First-principles data

V_O^{0} (4-fold site) in orthorhombic BaH4O3 (space group Pmc2_1, No. 26) (32-atom supercell, referenced to the pure elements) was studied in vdW-DF (remark: doubtful: it includes the strain energy of another functional's geometry), where its formation energy equals 3.6 eV.

Cl_S (5-fold site) in orthorhombic rubidium uranium copper sulfide (RbUCuS3) (space group Cmcm, No. 63) (site fraction 1/18) was studied in DFT (LDA) (remark: doubtful: it includes the strain energy of another functional's geometry), where its substitution energy equals 0.2 eV.